Computed values

PdSc3Zn2 (space group P-3m1); r2SCAN meta-GGA; scandium 3d occupation number per atom: 2.0; occupied Sc 3d band center relative to the Fermi level: -1.85 eV; palladium 4d occupation number per atom: 9.3; occupied Pd 4d band center relative to the Fermi level: -3.63 eV; zinc 3d occupation number per atom: 9.9; occupied Zn 3d band center relative to the Fermi level: -7.35 eV
Sr2LaMn3O9 (space group C2/c); r²SCAN+U; elastic shear modulus: 92.4 GPa; Young's modulus (Y): 236 GPa; Poisson ratio (ν): 0.28; D_calc: 6.07 g/cc; bulk modulus of elasticity: 175 GPa; universal anisotropy factor AU: 0.51